Computed values

* a-Si3N4 with 4.3 NH2/nm² and 4.3 NH/nm², reaction [C5H7O2]* + Hf(MeCp)2Me2 → Me* + [C5H7O2]Hf(MeCp)2Me (Hf(MeCp)2Me2 = dimethylbis(methylcyclopentadienyl)hafnium) at a full inhibitor layer of acetylacetone (enol) (bound by Hacac + NH2* → C5H7O2* + NH3; 3.4 per nm²), surface cell area 1.16 nm²: optB88-vdW//r²SCAN+rVV10 (remark: not checked against measurements; from a constrained structure, not a true saddle; its edge-sharing tetrahedra may be unusually reactive; one patch of a glass that a learned potential made; the slab has a lower form) transition-state energy (relative to the separated reactants) 3.36 eV, activation barrier (from the adsorbed state) 4.35 eV